## 3C-silicon carbide (F-43m)
PBE+D3(BJ) results
relative total energy (P3m1 phase taken as zero): -1.26 meV atom⁻¹